With r2SCAN meta-GGA, we obtain for Rb2AcOsO6 (space group Fm-3m) a mean spins with what they induce (Os) of 0.96 μB.